Simulation summary

amorphous InGaZnO4 of low density (5.53 g/cm³), O atom (bonded to 3 In and 1 Zn; to 2 In and 1 Zn without the defect; 3.90 Å from the defect) at an O vacancy holding one H (charge -1; as H on metal; the missing O was bonded to 1 In, 1 Ga and 1 Zn; nearest metals Zn at 1.8 Å, In at 2.4 Å, Ga at 2.8 Å, In at 2.9 Å and Zn at 3.0 Å)
functional: LAK on r2SCAN geometries
remark: such values missed their lab check; a learned potential made the glass; metals trap two of the electrons, and in HSE06 such forms are almost never as stable as charge +1; includes a lasting rearrangement of the glass
quadrupole coupling C_Q of ¹⁷O: -3.39 MHz